With PBEsol, we obtain for titanium atoms randomly occupying molybdenum lattice sites in cubic Mo (space group Im-3m, #229) (6.0 defects per 100 lattice sites) a shortest distance from Ti to the nearest Ti of 2.74 Å, a shortest distance from Ti to the nearest Mo of 2.68 Å and a shortest distance from Mo to the nearest Mo of 2.67 Å.